compound & space group & system & functional & remark & result \\
\hline
rhombohedral UB$_6$O$_{12}$ & R-3, #148 & - & r²SCAN+rVV10 & - & theoretical density 3.21 g/cm³; formation energy ΔE$_{cp}$ relative to the most competing phases 98 meV per atom; E$_{coh}$ per atom 6.73 eV atom⁻¹ \\
HoNb4Se8 & P63/mmc & - & r²SCAN+rVV10 & 4f moments left out; the magnetic order is undecided & net magnetization 0.0 μ_B/atom \\
tetragonal CaSnSe$_2$ & I4$_1$/amd, #141 & - & HSE06 hybrid DFT & - & calculated band-gap energy 0.5 eV \\
monoclinic KSrSiTe$_3$ & C2/m, #12 & - & r2SCAN meta-GGA & - & formation energy from the elements -1.1 eV atom⁻¹ \\
(01-11)-oriented trigonal TmAl$_2$Ge$_2$ surface & P-3m1, #164 & - & r2SCAN meta-GGA & - & work function φ 3.5 eV \\
HoTe3 & P-3m1 & (0001) surface & r²SCAN+D4 & 4f levels left out & ionization potential 6.1 eV \\
Cs$_2$SnI$_6$ double perovskite & - & - & HSE06 hybrid DFT & - & calculated direct gap E$_g$^dir 0.77 eV \\
tetragonal Na$_3$Ga$_3$SiSe$_8$ & P4/nbm, #125 & - & r²SCAN+rVV10 & - & formation energy from the elements -0.9 eV atom⁻¹ \\
Sc2BiO & P4/nmm & - & r²SCAN+rVV10 & - & formation energy from the elements -2.0 eV atom⁻¹ \\
(CO2)(TeF6) & P-1 & - & r²SCAN+rVV10 & - & energy gain upon hole self-trapping 0.54 eV; hole polaron level above the VBM 1.48 eV \\
MgZnSnIrSbO8 & P2 & - & HSE06 hybrid DFT & - & calculated band-gap energy 2.3 eV \\
(001)-oriented tetragonal HfGe surface & I4$_1$/amd, #141 & - & r2SCAN meta-GGA & - & r²SCAN ΔE$_{ads}$(H) 0.30 eV \\
TaNClF & C2/m & - & r²SCAN+rVV10 & - & formation energy from the elements -2.0 eV atom⁻¹ \\
MgTe2O5 & Pbcn & - & r²SCAN+rVV10 & - & net magnetization 0.0 μ_B/atom \\
La4SiTe3 & Cmmm & - & r2SCAN meta-GGA & - & volume 34 A^3/atom \\
rhombohedral Pt$_2$Hf$_8$N$_7$ & R3m, #160 & - & r2SCAN meta-GGA & - & net magnetization 0.0 μ_B/atom \\
Y2Ir12Si7 & P-6 & - & r2SCAN meta-GGA & - & volume 15 A^3/atom \\
rhombohedral La$_2$NiGeO$_6$ & R-3, #148 & ion: O, by: vacancy, directions: 3 & a search for hops corrected in HSE06 (with a learned potential, which alone relaxed some or all structures) & here with no correction for the supercell's size & HSE06 hybrid-functional 3D percolation barrier for oxygen vacancy hopping 0.74 eV \\
orthorhombic In$_2$Se$_3$ & Cmc2$_1$, #36 & - & r²SCAN+rVV10 & - & net magnetization 0.0 μ_B/atom \\
rhombohedral Tb$_2$ScNi$_2$ & R-3, #148 & - & a learned potential, on a structure that the potential relaxed and DFT didn't & - & MLIP-relaxed volume (no DFT relaxation) 20.71 A^3/atom; energy of formation ΔE$_f$ from a machine-learned interatomic potential at the geometry optimized with that potential rather than DFT -0.367 eV atom⁻¹; MLIP energy above competing phases (MLIP-relaxed structure, no DFT relaxation) 23 meV per atom \\
monoclinic ordered Rb$_{0.5}$Li$_{0.5}$BaHgSeSF & C2/m, #12 & - & HSE06 hybrid DFT & - & calculated band-gap energy 2.0 eV \\
Zn18InZr20N40 & P1 & - & r2SCAN meta-GGA & - & bulk elastic modulus 183 GPa \\
(100)-oriented orthorhombic BeNiAl$_3$BO$_8$ surface & Pmc2$_1$, #26 & - & r²SCAN+U & - & ionization potential 6.1 eV \\
(100)-oriented tetragonal Hg$_2$GeTe$_4$ surface & I-4, #82 & - & r²SCAN+rVV10 & - & surface energy σ 0.4 J/m² \\